Calculated properties

Within harmonic transition-state theory on optB88-vdW//rev-vdW-DF2, the dissociation of adsorbed CH2NH2 into adsorbed CHNH2 and H on the Al/Ru-terminated RuAl(110) surface (remark: the same calculation in rev-vdW-DF2 missed its lab check on barriers) is found to have a log10 of the forward rate constant in s⁻¹ (200 °C) of 9.8, a log10 of the forward rate constant in s⁻¹ (300 °C) of 10.3, a log10 of the forward rate constant in s⁻¹ (400 °C) of 10.7 and a log10 of the backward rate constant in s⁻¹ (300 °C, per site at unit coverages) of 7.5. Within HSE06, interstitial O atom in the vicinity of the a-HfO2/a-SiO2 interface (6.0 Å into the amorphous HfO2 from interface 1, bonded to 2 O at charge +2, bonded to 3 Hf at charge -2) (remark: one site in one model) is found to have a net spin moment (charge state 0) of 0.00 μB, a length of the O atom's shortest bond, to O (charge state 0) of 1.434 Å and an intrinsic atomic orbital (IAO) charge of the O atom (charge state 0) of -0.42 e. Within r2SCAN, a Bi_Ti center in tetragonal TiAlN2 (space group #141) (an ordered alloy) is found to have a Bader charge of Bi of 1.64 e, a magnetic moment of Bi of 0 μB, a relaxation volume of 16.2 Å³ and a shortest Bi-N distance of 2.25 Å. The etch step (*N)SiF3 + HF(g) + HF(g) → *NH + HF(g) + SiF4(g) (HF breaking the last Si-N back bond, with a second HF as the proton's relay; once the site has reacted with 2 HF) on amorphous Si3N4 with 4.3 NH2 and 4.3 NH per nm² (at a site where one Si atom starts bonded to F at 1.58, F at 1.58, F at 1.58, N at 1.67 Å, 1.16 nm² cell) was studied in transition-state theory on rev-vdW-DF2//r2SCAN+rVV10 (remark: r2SCAN+rVV10 missed its lab check on barriers; a higher saddle may lie on the way; its edge-sharing tetrahedra may be unusually reactive; one patch of a glass that a learned potential made; one site of one small amorphous model; the products lie above the transition state; the surface is metastable, as it has a lower form), where its log10 of the rate constant of crossing the barrier in s⁻¹ (from the adsorbed state, 25 °C) equals -11.7, its log10 of the rate constant of crossing the barrier in s⁻¹ (from the adsorbed state, 250 °C) equals -1.6 and its log10 of the rate constant of crossing the barrier in s⁻¹ (from the adsorbed state, 600 °C) equals 3.7.